First-principles data

compound; space group; case; functional; result
BBO; Pbcn; (001) face; r2SCAN+rVV10; ionization energy 5.8 eV
Sc₃GaO₆; Ia3̄; -; DFT-HSE06; net spin moment 0.0 μB per atom
MgMn₂P₂; P3̄m1; -; DFT-r2SCAN; K_0 69 GPa
Cs₃RbTe; Pm3̄m; -; r2SCAN+rVV10; ΔE_f -0.6 eV/atom
K2HgSnS4; I-42m; (110) surface; r2SCAN+rVV10; ionization energy 3.9 eV
Na₄Ag₂VCl₈; I4/mmm; -; r2SCAN+rVV10; atomic volume 22 Å^3/atom
Mg₃Nb₆O₁₁; P3̄m1; -; DFT-r2SCAN; "shear modulus G 95 GPa; modulus of elasticity in tension 246 GPa"
Hf₂SbN₂; C2/m; -; DFT-r2SCAN; ΔE_f -1.4 eV/atom
CsThSnP₃; Cmcm; -; DFT-r2SCAN; clamped-ion permittivity ε_∞ computed with the r2SCAN functional 7.15
ThTe₄; I222; -; r2SCAN+rVV10; "ρ 7.16 g/cm3; crystal binding energy relative to isolated atoms 4.03 eV/atom"
potassium zinc pyrophosphate; P4₂/mnm; -; DFT-r2SCAN; net spin moment 0.0 μB per atom
Y₆RuO₁₂; R3̄; -; DFT-r2SCAN; "elongation ratio of the Wulff shape 1; flatness of the equilibrium crystal shape 1.07; area fraction of the dominant facet family in the Wulff shape 72 %; ⟨γ⟩_Wulff 0.89 J m-2; 5 nm particle formation energy -3.172 eV/atom; sphericity of the Wulff shape 0.84"
BiMg₂Sb₃I₄; R3m; -; HSE06+D3; calculated E_g 1.4 eV
Ta₂Mo₂O₁₁; C2/m; -; r2SCAN+rVV10; "ρ 6.24 g/cm3; energy relative to competing phases 35 meV atom⁻¹; crystal binding energy relative to isolated atoms 6.54 eV/atom"
Pt₁₁Ge₆; C222; -; DFT-r2SCAN; net spin moment 0.0 μB per atom
CoTeSe; Pca21; (010) surface, sites: 1; RPA, on RPBE's structures; "COOH adsorption energy (RPA) -0.04 eV; HCOO adsorption energy (RPA) -0.16 eV; COOH adsorption energy minus HCOO adsorption energy in the random phase approximation 0.12 eV"
ZrZnAl₂₂As₂₄; P3m1; -; DFT-r2SCAN; K_0 74 GPa
Ti₄W₈Au₃; I4/mmm; -; DFT-PBEsol; ΔE_f -0.2 eV/atom
Ni₁₁Pt₂₀Cu₄Au₄Zn₃; Cmmm; (100) face; DFT-r2SCAN; ΔE_ads(OOH) at the r²SCAN level 4.41 eV
FeAl₁₂Mo₁₁O₃₆; Cm; -; r2SCAN+U; ΔE_f -2.6 eV/atom
Pd8InB; P3m1; -; DFT-r2SCAN; calculated E_g 0.0 eV
Ba2CdSnO5; Ima2; -; DFT-HSE06; calculated E_g 2.3 eV
Ca₃MoO₆; R3̄; -; DFT-r2SCAN; K_0 117 GPa
titanium tribromide; Fddd; (111) face; DFT-r2SCAN; r2SCAN molecular adsorption energy of H₂O -0.89 eV
RbNi₂AlO₆; R3̄; -; r2SCAN+U; K_0 75 GPa
LiAgZnGeO₄; Pc; -; DFT-HSE06; ΔE_f -1.5 eV/atom
La₃AlN; P6₃/mmc; -; DFT-r2SCAN; net spin moment 0.0 μB per atom
strontium thioaluminate; Fddd; -; an estimate of Ce³⁺'s light (r2SCAN+U ΔSCF and a learned potential's force constants, scaled to measurement); predicted energy of the 5d–4f luminescence of Ce³⁺ 3.01 eV
Re25Cd4; I-43m; no spin; DFT-r2SCAN; ΔE_f 0.1 eV/atom
CsLi₂TlTiO₄; Pbam; -; r2SCAN+rVV10; ΔE_f -2.2 eV/atom
Cu16In8Al7ReS32; P-4; -; DFT-HSE06; ΔE_f -0.7 eV/atom
TlSr₂ScV₂O₁₀; P1̄; -; DFT-HSE06; calculated E_g 4.5 eV